rVV10 gives CdHgS2 (C2) a mean distance from Hg to its 2 nearest neighbours of 2.469 Å and a mean distance from Cd to its 2 nearest neighbours of 2.544 Å. DFT (PBEsol) gives monoclinic HgCd₂Mg₃S₆ (#12) a mean distance from Hg to its 2 nearest neighbours of 2.310 Å and a mean distance from Cd to its 2 nearest neighbours of 2.307 Å.